Cr at a substitutional site (CrSi) in diamond cubic Si (Fd-3m) (most stable geometry for each charge state) was studied in DFT-HSE06, where its relaxation volume ΔV_rel of the 0 charge state equals 5.0 Å³, its strain derivative of the formation energy in charge state 0 under tensile biaxial strain in the (001) plane equals -39 meV/% and its slope of defect formation energy vs. axial tensile strain, uniaxial stress in the [110] direction, q = 0 equals -18 meV/%.
Within DFT-r2SCAN, a vacancy of Si in 4H-SiC (P63mc) (in its lowest form at each charge) (remark: not checked against measurements) is found to have an Ω_rel for q = -1 with E_F at the valence-band maximum of 2.4 Å³, a V_rel (q = -1, E_F = CBM) of 2.1 Å³, a ∂E^f/∂ε_biax, (001) plane, tensile ε > 0, q = -1, E_F = VBM of -32 meV/% and a strain coefficient of the formation energy for uniaxial stress along [100], tension positive, charge state q = -1, E_F = VBM of -13 meV/%.
Within DFT-r2SCAN, a F atom occupying an O lattice site complexed with a Mg atom occupying a Hf lattice site (FO–MgHf) in m-HfO2 (most stable geometry for each charge state) (remark: not checked against measurements) is found to have an Ω_rel for q = -1 with E_F at the valence-band maximum of 1.2 Å³, a V_rel (q = -1, E_F = CBM) of 0.3 Å³, a ∂E^f/∂ε_biax, (001) plane, tensile ε > 0, q = -1, E_F = VBM of 4 meV/% and a strain coefficient of the formation energy for uniaxial stress along [100], tension positive, charge state q = -1, E_F = VBM of -51 meV/%.
An interstitial W atom (W_i) in wurtzite GaN (P6_3mc) (in the most stable geometry along its diffusion pathway) was studied in DD-r2SCAN (remark: not checked against measurements), where its Ω_rel for q = +3 with E_F at the valence-band maximum equals 20.7 Å³ and its V_rel (q = +3, E_F = CBM) equals 38.8 Å³.
Within DFT-r2SCAN, a Ge atom occupying a Ga lattice site complexed with an interstitial H atom (Ge_Ga–H_i) in beta-Ga2O3 (C2/m) (most stable geometry for each charge state) (remark: not checked against measurements) is found to have a relaxation volume ΔV_rel of the 0 charge state of 3.9 Å³, a strain derivative of the formation energy in charge state 0 under tensile biaxial strain in the (001) plane of -14 meV/% and a slope of defect formation energy vs. axial tensile strain, uniaxial stress in the [100] direction, q = 0 of -40 meV/%.
A Na atom occupying an Al lattice site (NaAl) in sapphire (Al2O3) (most stable geometry for each charge state) was studied in DD-r2SCAN (remark: not checked against measurements), where its Ω_rel for q = -1 with E_F at the valence-band maximum equals 9.1 Å³ and its V_rel (q = -1, E_F = CBM) equals 1.0 Å³.
Within DFT-r2SCAN, a lattice vacancy (VIr) in fcc Ir (Fm-3m) (remark: the same calculation in PBEsol missed its lab check) is found to have a trace of the relaxation volume tensor of -5.3 Å³, a strain derivative of the formation energy under tensile biaxial strain in the (111) plane of 186 meV/% and a dE_f/dε (uniaxial stress ∥ [100], tensile ε > 0) of 55 meV/%.
Within DD-r2SCAN, a C atom occupying a N lattice site complexed with an interstitial H atom (C_N–H_i) in zinc blende BN (most stable geometry for each charge state) (remark: the pair may not be bound; not checked against measurements) is found to have an Ω_rel for q = -2 with E_F at the valence-band maximum of 7.3 Å³, a V_rel (q = -2, E_F = CBM) of 6.1 Å³, a minimum dE_f/dε over defect orientations for biaxial tensile strain in the (001) plane, q = -2, E_F at the VBM of -300 meV/%, a maximum dE_f/dε over defect orientations for biaxial tensile strain in the (001) plane, q = -2, E_F at the VBM of -278 meV/%, a dE_f/dε for uniaxial stress ∥ [110] (ε > 0 in tension, q = -2, E_F = E_VBM, min. over orientations) of -173 meV/% and a maximum strain derivative of the defect formation energy over orientations, uniaxial tension along [110], charge state -2, Fermi level at the VBM of -129 meV/%.
A Mn atom occupying a Si lattice site (MnSi) in β-Si3N4 (most stable geometry for each charge state) was studied in DD-r2SCAN (remark: not checked against measurements), where its Ω_rel for q = -1 with E_F at the valence-band maximum equals 7.8 Å³ and its V_rel (q = -1, E_F = CBM) equals 5.5 Å³.
Within DFT-r2SCAN, an interstitial Ni atom (Ni_i) in diamond-cubic Ge (Fd-3m) (in the most stable geometry along its diffusion pathway) (remark: this method missed its lab check) is found to have a relaxation volume ΔV_rel of the 0 charge state of 7.6 Å³.
Within DFT-r2SCAN, a Ru atom occupying a Ge lattice site (RuGe) in argutite (GeO2) (most stable geometry for each charge state) (remark: not checked against measurements) is found to have an Ω_rel for q = -1 with E_F at the valence-band maximum of 6.3 Å³ and a V_rel (q = -1, E_F = CBM) of -2.0 Å³.
Ge on Al's site next to O on N's site in wurtzite AlN (P63mc) (in its lowest form at each charge) was studied in DFT-HSE06 (remark: not checked against measurements), where its Ω_rel for q = -2 with E_F at the valence-band maximum equals 13.3 Å³, its V_rel (q = -2, E_F = CBM) equals -0.7 Å³, its ∂E^f/∂ε_biax, (001) plane, tensile ε > 0, q = -2, E_F = VBM equals -379 meV/%, its dE_f/dε for uniaxial stress ∥ [100] (ε > 0 in tension, q = -2, E_F = E_VBM, min. over orientations) equals -155 meV/% and its maximum strain derivative of the defect formation energy over orientations, uniaxial tension along [100], charge state -2, Fermi level at the VBM equals -94 meV/%.
Within DFT-r2SCAN, a Cd atom occupying a Si lattice site (CdSi) in α-quartz SiO2 (P3_221) (most stable geometry for each charge state) (remark: not checked against measurements) is found to have an Ω_rel for q = -2 with E_F at the valence-band maximum of 22.1 Å³, a V_rel (q = -2, E_F = CBM) of -7.7 Å³, a ∂E^f/∂ε_biax, (001) plane, tensile ε > 0, q = -2, E_F = VBM of -111 meV/%, a dE_f/dε for uniaxial stress ∥ [100] (ε > 0 in tension, q = -2, E_F = E_VBM, min. over orientations) of -72 meV/% and a maximum strain derivative of the defect formation energy over orientations, uniaxial tension along [100], charge state -2, Fermi level at the VBM of 6 meV/%.
An O atom occupying a S lattice site complexed with a S vacancy (OS–VS) in sphalerite (ZnS) (in the most stable geometry along its diffusion pathway) was studied in DFT-r2SCAN (remark: a rival form or path lies close; not checked against measurements), where its relaxation volume ΔV_rel of the 0 charge state equals -37.4 Å³.
Within DFT-HSE06, a Mn atom occupying a Zr lattice site (MnZr) in baddeleyite (ZrO2) (most stable geometry for each charge state) (remark: not checked against measurements) is found to have a relaxation volume ΔV_rel of the 0 charge state of -6.1 Å³.
Within DFT-HSE06, interstitial H in cubic Sc2O3 (Ia-3) (in the lowest form on its migration path) (remark: not checked against measurements) is found to have an Ω_rel for q = +1 with E_F at the valence-band maximum of 2.6 Å³ and a V_rel (q = +1, E_F = CBM) of 3.9 Å³.
A Ga atom occupying a La lattice site complexed with a La vacancy (GaLa–VLa) in hexagonal La2O3 (in the most stable geometry along its diffusion pathway) was studied in DFT-HSE06 (remark: a rival form or path lies close; not checked against measurements), where its Ω_rel for q = -3 with E_F at the valence-band maximum equals 1.5 Å³ and its V_rel (q = -3, E_F = CBM) equals -1.0 Å³.
Tantalum antisite on the silicon site paired with silicon interstitial in Ta2Si (I4/mcm) (lowest-energy configuration found) was studied in DFT-r2SCAN, where its relaxation volume V_rel calculated with a supercell of 96 lattice sites equals 27.2 Å³, its Bader net charge of the tantalum atom in the antisite defect equals -0.19 e and its QTAIM charge of the Si interstitial atom equals -0.63 e.
P on Ga's site in zinc-blende GaAs (F-43m) (in its lowest form at each charge) was studied in DFT-HSE06 (remark: the same atoms are lower as another defect), where its relaxation volume ΔV_rel of the 0 charge state equals -1.0 Å³, its strain derivative of the formation energy in charge state 0 under tensile biaxial strain in the (001) plane equals 5 meV/%, its dE_f/dε for uniaxial stress ∥ [110] (ε > 0 in tension, q = 0, min. over orientations) equals -25 meV/% and its maximum ∂E_form/∂ε over orientations, uniaxial tension along [110] with lateral relaxation, charge state 0 equals 30 meV/%.
An interstitial Ag atom (Ag_i) in wurtzite ZnO (P6_3mc) (in the most stable geometry along its diffusion pathway) was studied in DFT-PBEsol (remark: a rival form or path lies close; not checked against measurements), where its Ω_rel for q = +1 with E_F at the valence-band maximum equals 18.9 Å³ and its V_rel (q = +1, E_F = CBM) equals 20.5 Å³.
Within DFT-r2SCAN, a native Pd interstitial (Pd_i) in PdSi (Pnma) (in an interstitial hole (non-split), lowest formation energy among the sites found) is found to have a relaxation volume V_rel calculated with a supercell of 96 lattice sites of 19.2 Å³ and a QTAIM charge of the Pd interstitial atom of -1.16 e.
Interstitial Br in NiAl (Pm-3m) (most stable site, Br next to 4 Ni and 4 Al) was studied in DFT-r2SCAN (remark: rough, from a coarse k-mesh), where its trace of the relaxation volume tensor equals 32.1 Å³.
Cu on In's site in bixbyite In2O3 (Ia-3) (in its lowest form at each charge) was studied in DD-r2SCAN (remark: not checked against measurements), where its relaxation volume ΔV_rel of the 0 charge state equals -8.8 Å³.
Within DFT-r2SCAN, aluminum antisite on the palladium site paired with palladium interstitial in PdAl (P2_13) (lowest-energy configuration found) is found to have a relaxation volume V_rel calculated with a supercell of 128 lattice sites of 24.1 Å³.
A native Ga interstitial (Ga_i) in InGaZnO4 (P2/m) (cations ordered, energetically most favourable configuration at each charge) was studied in DFT-HSE06 (remark: the same atoms are lower as another defect; not checked against measurements), where its Ω_rel for q = +1 with E_F at the valence-band maximum equals 25.9 Å³, its V_rel (q = +1, E_F = CBM) equals 29.6 Å³, its ∂E^f/∂ε_biax, (001) plane, tensile ε > 0, q = +1, E_F = VBM equals 101 meV/% and its strain coefficient of the formation energy for uniaxial stress along [100], tension positive, charge state q = +1, E_F = VBM equals 26 meV/%.
Within DFT-r2SCAN, Ir at a substitutional site (IrNb) in Nb (Im-3m) is found to have a relaxation volume V_rel calculated with a supercell of 216 lattice sites of -5.8 Å³, a shortest defect–Nb distance of 2.82 Å and a net atomic charge of the Ir defect atom from Bader analysis of -1.97 e.
Within DFT-r2SCAN, interstitial B in RhSi (Pnma) is found to have a relaxation volume V_rel calculated with a supercell of 192 lattice sites of 5.6 Å³, a shortest defect–Si distance of 2.13 Å and a net atomic charge of the B defect atom from Bader analysis of -0.42 e.
Within DFT-r2SCAN, interstitial H in Mo3Si (Pm-3n) (another low site, H next to 1 Si and 3 Mo, 1.63 Å from the nearest ideal Si site) (remark: rough, from a coarse k-mesh) is found to have a trace of the relaxation volume tensor of 3.2 Å³.
H trapped at a vacancy of Ir in IrSi (Pnma) (H next to 1 Ir and 1 Si) was studied in DFT-r2SCAN (remark: rough, from a coarse k-mesh), where its trace of the relaxation volume tensor equals -0.6 Å³.
Ru at a substitutional site (RuMo) in Mo (Im-3m) was studied in RPBE (remark: the same calculation in PBEsol missed its lab check), where its trace of the relaxation volume tensor equals -1.8 Å³, its strain derivative of the formation energy under tensile biaxial strain in the (110) plane equals 31 meV/% and its dE_f/dε (uniaxial stress ∥ [100], tensile ε > 0) equals 14 meV/%.
An interstitial N atom (N_i) in zinc blende AlAs (in the most stable geometry along its diffusion pathway) was studied in DFT-r2SCAN (remark: not checked against measurements), where its Ω_rel for q = -1 with E_F at the valence-band maximum equals 9.4 Å³ and its V_rel (q = -1, E_F = CBM) equals 12.6 Å³.
A native Al interstitial (Al_i) in PtAl (P2_13) was studied in DFT-r2SCAN (remark: a host atom left its site as it relaxed), where its relaxation volume V_rel calculated with a supercell of 216 lattice sites equals 26.3 Å³ and its shortest defect–Pt distance equals 2.31 Å.